Within LDA, SrHfO$_3$ in the perovskite structure with 1 Zn and 2 La substituting for Hf and Sr, respectively, per 8 f.u. (lowest-energy configuration found, zero stress, space group P1, pseudocubic axes with a ≤ b ≤ c) (remark: not checked against measurements; includes local shifts around the defects) is found to have an average a-axis polar displacement of hafnium atoms of 0.003 Å, a b component of the average Hf polar displacement of 0.009 Å, an average c-axis polar displacement of hafnium atoms of 0.010 Å and an ionic dipole moment per unit volume from formal charges of 4.4 μC/cm².
Within LDA, RP-structured Ca$_5$Hf$_4$O$_{13}$ (fully relaxed, space group Cmc2_1, axes of the ideal Ruddlesden-Popper cell with a ≤ b) (remark: not checked against measurements) is found to have an average a-axis polar displacement of hafnium atoms of 0.020 Å, a b component of the average Hf polar displacement of 0.020 Å, an average c-axis polar displacement of hafnium atoms of 0.000 Å and an ionic dipole moment per unit volume from formal charges of 8.3 μC/cm².